Al4N3P (space group Cm) / hybrid DFT (HSE06) / cell volume per atom: 12.5 Å3/atom
AgInSnTeSe₃ (space group P1, #1) / MACE-MPA-0+D3(BJ) (machine-learned potential) / cell volume per atom: 29.0 Å3/atom
ordered Ge₀.₅Si₃.₅C (space group R3m, #160), -1% biaxial strain in the (0001) plane / HSE03 / cell volume per atom: 16.1 Å3/atom
Al₃PAs₂ (space group I4̄m2, #119), -0.8% biaxial strain in the (110) plane / DFT (PBEsol) / cell volume per atom: 21.9 Å3/atom